ZrHf2Sc3N6 (C2/m, No. 12) | r2SCAN | minimum distance between any two atoms 2.239 Å
IrPdYb (Imma, No. 74) | r2SCAN (remark: doubtful: two programs disagree under PBEsol) | density of states N(E) averaged over approximately E_F ± 0.4 eV 0.520 states/eV per atom | alloy formation enthalpy from the Fd-3m parent compounds YbIr2 and YbPd2 32.26 meV per atom
Li4HF3 (Pm-3m, No. 221), neutral vacant hydrogen site, 32-atom cell, from the pure elements | r2SCAN | ΔE_f 2.02 eV
Hf3Mn2Fe (P4/mmm), (110) surface, 8.8 Å film | SevenNet-l3i5 (machine-learned potential) | surface energy γ 1.67 J/m^2